According to DFT-PBEsol, Cs2PdPt2Se4 in Fmmm has a longitudinal acoustic velocity (polycrystalline average) of 2.134 km/s, a transverse sound velocity v_t of the polycrystalline aggregate of 1.093 km/s and a Debye temperature from elastic constants of 119.2 K.

At the PET-OMat-S (machine-learned potential) level, LaYAgZn in F-43m shows a longitudinal acoustic velocity (polycrystalline average) of 3.581 km/s, a transverse sound velocity v_t of the polycrystalline aggregate of 1.813 km/s and a Debye temperature from elastic constants of 205.1 K.

According to DFT-PBEsol, ZnAgIn2Al6 in Amm2 has a longitudinal acoustic velocity (polycrystalline average) of 4.576 km/s, a transverse sound velocity v_t of the polycrystalline aggregate of 2.302 km/s and a Debye temperature from elastic constants of 287.1 K.

At the DFT-PBEsol level, ordered SrNi2Si0.5Ge1.5 in Amm2 shows a longitudinal acoustic velocity (polycrystalline average) of 4.669 km/s, a transverse sound velocity v_t of the polycrystalline aggregate of 2.586 km/s and a Debye temperature from elastic constants of 333.4 K.